Calculated properties

HSE gives the neutral Zn_Sr defect in BaSrZnWO6 in F-43m (pure-element reservoirs, 40-atom supercell) (remark: doubtful: it includes the strain energy of another functional's geometry) a formation energy of 7.11 eV.
vdW-DF-cx predicts that the neutral Vac_Au defect (site 7 of 7) in SrPtAu11 in P-1 (pure-element reservoirs, 26-atom supercell) (remark: doubtful: it includes the strain energy of another functional's geometry) has a formation energy of 1.20 eV.